Computed values

Task: estimate the r2SCAN meta-GGA result for MgMnTeO₆ (P312) (remark: not the ground state).
Answer: formation energy from the elements -1.9 eV per atom

Q: What does GFN1-xTB (tight binding) give for ordered Ga₀.₈Al₀.₂N (I4̄m2) (remark: without LO-TO splitting)?
A: The maximum zone-center phonon frequency (no LO-TO splitting) is 532 cm^-1.

Task: estimate the DFT-LDA result for cubic antiperovskite Sr₃SnO (+2.4% biaxial strain in (001), no Poisson relaxation) (remark: without LO-TO splitting).
Answer: maximum zone-center phonon frequency (no LO-TO splitting) 266 cm^-1

Q: What does HSE06 hybrid DFT give for hafnium zirconium germanide (HfZrGe) (P4/nmm)?
A: The formation energy from the elements is -0.6 eV per atom.

Task: estimate the PBEsol+SOC result for Fe2Ge (P63/mmc).
Answer: net spin moment 1.1 μB/atom

Q: What does AM05 give for the Sc-Cd-In compound Sc₂CdIn (Fm3̄m)?
A: The atomic volume is 21 Å3/atom.

Q: What does HSE06 hybrid DFT give for sodium calcium zinc fluoride (Na₂CaZnF₆) (Fm3̄m)?
A: The atomic volume is 15 Å3/atom.

Q: What does r2SCAN meta-GGA give for ordered Mg₀.₅Cd₀.₅PbAs₂ (I4̄)?
A: The lowest ω_opt(Γ) (< 0 if imaginary) is 43.39 cm^-1.

Task: estimate the GGA-PBEsol result for ordered In₀.₄Al₀.₆P₀.₈As₀.₂ (Imm2).
Answer: atomic volume 23 Å3/atom

Q: What does HISS give for the Nb-Cr compound Nb₃Cr (P4/mmm)?
A: The atomic volume is 16 Å3/atom.

Q: What does TASK give for beryllium cadmium selenide (Be₂Cd₃Se₅) (R3m)?
A: The electron effective mass is 0.21 m₀.

Q: What does GGA-PBEsol give for barium nickel zinc bromide (BaNiZnBr₆) (P312)?
A: The G_Hill is 11.42 GPa, the isotropic Young's modulus in the Voigt–Reuss–Hill (VRH) scheme is 30.67 GPa, the C11 is 55.25 GPa, the C12 is 27.98 GPa, the C13 is 24.13 GPa and the C33 is 36.78 GPa.